Calculated properties

## A15 V₃Ge, vanadium-site calcium (Ca_V), 1 in 24
HISS results
density of states within about 0.4 eV of the Fermi energy: 0.572 states/eV per atom

## MoSTe, two-dimensional crystal
HISS results
calculated largest Eg near the Fermi energy: 1.792 eV
calculated energy gap between occupied and unoccupied states: 1.792 eV

## La2Cu2Ga (space group P4/mbm), (101) surface, 3.5 Å film
optB86b-vdW results
density of states within about 0.2 eV of the Fermi energy: 0.934 states/eV per atom

## ZrBe₂ (space group P6/mmm, hexagonal), (112̄0) facet, 9.5 Å film
DFT-r2SCAN results
surface energy σ: 2.54 J m⁻²

## rutile GeO₂ (space group P4₂/mnm, tetragonal), germanium-site niobium (Nb_Ge), 1 in 8
r²SCAN+D3(BJ) results
total magnetic moment per cell: 1 Bohr magnetons
largest single-site spin moment (m_max): 0.529 Bohr magnetons

## Y2PtSi (space group P21/m)
DFT-r2SCAN results
formation energy per atom: -1.15 eV atom⁻¹

## Cu₄Mg₂Ca, thin (100)-oriented layer, about 13 Å thick (on the ordered crystal's own axes)
DFT-HSE06 results
calculated band gap: 0.00 eV

## Zr3TaSe8, P substituting for Se (site 4 of 4) in a sheet, 4.17% P
DFT-PBEsol results
work function: 5.16 eV

## NaAsS₂ (space group Cc, monoclinic), sulfur-site phosphorus (P_S) (4-fold site), 1 in 16
DFT-r2SCAN results
substitutional energy: 1.75 eV

## SbS₂ (space group C2/m, monoclinic), two-dimensional crystal, 2 layers
HLE16 results
calculated Eg^dir: 2.366 eV

## NbTiSi₄ (space group C2/m, monoclinic), niobium-site tungsten (W_Nb), 25% W
r²SCAN+rVV10 results
density of states within about 0.4 eV of the Fermi energy: 0.394 states/eV per atom

## Lu₂YLaO₆ (space group Pmn2₁, orthorhombic)
DFT-r2SCAN results
hole conductivity effective mass (directional harmonic mean): 1.191 m_0
median optical excitation energy: 9.151 eV